Computed values

Within r2SCAN meta-GGA, the Sn2Pt2VSc(010) surface [Pmn2_1, orthorhombic] (VPtSn-terminated, with Pt beneath) is found to have a calculated band gap energy at the crystal face of 0.00 eV. Within r2SCAN meta-GGA, the (01-12) surface of delafossite YCuO2 [R-3m] (ending in O over YCu) is found to have a calculated band gap energy at the crystal face of 2.78 eV. Within r2SCAN meta-GGA, the stannite-type GaZn2CuSe4(101) surface (terminated by a half layer of Cu, with Se beneath) is found to have a calculated band gap energy at the crystal face of 1.04 eV. Within r²SCAN+rVV10, the (10-1) surface of YScTe3 [P21/m] (ending in Te over Te and Sc) is found to have a calculated band gap energy at the crystal face of 0.66 eV.